First-principles data

Within r2SCAN, the point defect Zn$_{Cu}$ in potassium sodium copper phosphide (KNa$_{2}$Cu$_{3}$P$_{2}$) (space group R$\bar{3}$m) (substituted fraction x = 1/12) is found to have a ΔE$_{sub}$ of 0.54 eV.
The point defect Sr$_{Ba}$ in barium uranium oxide (BaUO$_{4}$) (space group Pbcm) (substituted fraction x = 1/4) was studied in SCAN+rVV10, where its ΔE$_{sub}$ equals 0.12 eV.